First-principles data

At the HSE06-D3(BJ) on r2SCAN+rVV10 geometries level, a bilayer of α-In2Se3-type Ga2S3 (fourfold side down) in AbBcA AcCbA stacking (sites lettered from the bottom, anions in capitals) (remark: not checked against measurements; sensitive to the layer spacing, which this method didn't relax) shows an energy relative to AbBcA BaAcB stacking of 98.97 meV per unit cell.

According to rev-vdW-DF2, the reaction Ir(EtCp)(cod)* → Ir(cyclo[C(CHCH3)CHCHCHCH])(cod)* + H* on Ir(111) precovered with 5.6 NH per nm² (1.61 nm² cell, cod: 1,5-cyclooctadiene) (remark: this method missed its lab check on clean surfaces' barriers; the layer has a lower arrangement that the search missed; the layer rearranges into a lower form than its reference; the search may have missed a lower arrangement of the layer; it binds differently on the clean surface) has a difference in gas-referenced transition-state energy between the covered and clean surfaces (covered − clean) of 1.19 eV.

According to r2SCAN, Si replacing Ga in monoclinic Ga2O3 (charge +1, at a 4-fold site of Ga, Cs symmetry, local vibrational mode: the 2nd highest of 4) has a mode kinetic energy fraction on the defect Si of 0.40, a kinetic energy distribution (KED) fraction for the more strongly contributing of 2 O atoms located 1.65 Å from the defect Si of 0.28 and a KE(O)/KE(mode) for O at 1.65 Å from defect Si (lower ratio of 2 such atoms) of 0.25.

At the RPBE at r2SCAN's lattice level, a pair made of C replacing Si and O replacing N in beta-Si3N4 (#176) (charge -2, C1 symmetry) shows an average O–Si bond length over 2 bonds to the defect O of 1.627 Å and an average C–N bond length over 2 bonds to the defect C of 1.454 Å.

According to r2SCAN+rVV10//rev-vdW-DF2, the surface reaction SiHCl_ads → SiCl_ads + H_ads on single-crystal W(110) (remark: not checked against measurements) has a ΔE of reaction with adsorbates at infinite separation of -0.56 eV.

According to r2SCAN, an In atom (neighbours O at 2.15, 2.17, 2.20 and 2.23 Å; nearest metal Zn at 3.13 Å; 2.0 Å from the defect) with the most spin in its sphere at an O vacancy holding one H (charge 0; as H on metal; the missing O was bonded to 2 In and 2 Zn; nearest metals Zn at 1.9 Å, In at 2.0 Å, Zn at 2.0 Å, In at 2.5 Å and In at 3.5 Å) in a-InGaZnO (In:Ga:Zn = 2:1:3) (remark: not checked against measurements; a learned potential made the glass; it may ionize in a larger cell; this method's Ga and In couplings were 30 to 70% too small in two measured radicals; the isotropic part lacks core polarization; this form is never the stable one in HSE06) has an a_iso(¹¹⁵In) of 5056 MHz, a smallest-magnitude eigenvalue of the In-115 hyperfine matrix of 4990 MHz, a ¹¹⁵In hyperfine coupling tensor principal component (intermediate in magnitude) of 4993 MHz and a largest-magnitude principal value of the ¹¹⁵In hyperfine tensor of 5184 MHz.

According to RPBE//r2SCAN+rVV10, bis(diethylamino)silane adsorbed on bare Ru(0001) (1.57 nm² cell) (remark: not checked against measurements) has a molecular adsorption energy (negative if bound) of 0.80 eV.

According to r2SCAN+rVV10//rev-vdW-DF2, the reaction SiH3Br* → SiH3* + Br* on Si-terminated C54-TiSi2(111) precovered with 17.6 Si per nm² (1.36 nm² cell) (remark: the same calculation in rev-vdW-DF2 missed its lab check on clean surfaces' barriers; the surface itself rearranges; the layer rearranges into a lower form than its reference; the layer has a lower arrangement that the search missed; counts from the reactant's rearranged layer; the search may have missed a lower arrangement of the layer) has a transition-state energy relative to the adsorbed reactant of 0.29 eV and a reverse activation energy relative to the separately adsorbed products of 1.88 eV.

At the ωB97M-V//ωB97X-D3(BJ) level, the gas-phase ligand exchange SiH3N(CH3)2 + SiH3N(CH3)2 → SiH2(N(CH3)2)2 + SiH4 shows an Eckart tunneling correction factor for the highest transition state at 100 °C of 1.1, an Eckart tunneling correction factor for the highest transition state at 200 °C of 1, an Eckart tunneling correction factor for the highest transition state at 300 °C of 1 and an Eckart tunneling correction factor for the highest transition state at 400 °C of 1.

At the LAK on r2SCAN geometries level, an In atom (bonded to 6 O; 3.49 Å from the defect) at interstitial H (charge -1; as a hydroxyl; nearest metals Ga at 2.4 Å, In at 2.5 Å, Ga at 2.6 Å, In at 2.6 Å and In at 2.7 Å) in amorphous In-Ga mixed oxide with a molar In-to-Ga ratio of 2:1 (remark: such values missed their lab check, which had only other elements; a learned potential made the glass; metals trap two of the electrons, and in HSE06 such forms are almost never as stable as charge +1) shows a C_Q (e²qQ/h) of ¹¹⁵In of -224 MHz.

At the PBE0-D3(BJ) level, the gas-phase reaction IrH(PF3)4 + NH3 → Ir(NH2)(PF3)4 + H2 (remark: not checked against measurements; a lower saddle may have been missed; the barrier from the reactants' complex may be much higher) shows an enthalpy of activation at 298 K (one step, relative to separated reactants) of 335.9 kJ mol⁻¹ and an entropy of the transition state relative to the separated reactants at 298 K and 1 bar, single step of -87 J/(mol K).

According to PBE0-D3(BJ) on r2SCAN+rVV10 geometries, the reaction Si-CH3 + HCl → Si-Cl + CH4 of one molecule with one Si-CH3 bond in OSG (SiCOH) with two methyl groups per three Si atoms (modeled as Si27C18O45H54) (at one 1.83 Å bond picked for a low transition state, with the attacked Si bonded to 3 O and 1 C, and the leaving C to 3 H and 1 Si at angles of 111°, 111° and 111° to the bond) (remark: not checked against measurements; the glass is a bond-switching model) has an energy of the pre-reaction complex relative to the gas-phase molecule and the bare glass of -0.19 eV.